When a Li–N defect pair (LiZn–NO) in InGaZnO4 (P2/m) (ordered cation arrangement, O site bonded to 2 Ga and 2 Zn at 2.03 Å on average, net magnetization 1 μB (q = -1), 0 μB (q = -2)) is calculated with HISS (remark: the pair isn't bound at some charges; such values missed their lab check), the Franck-Condon photoionization energy for electron release from charge -2 is 2.23 eV and the vertical transition energy for radiative hole capture, initial charge state -2 is 1.82 eV.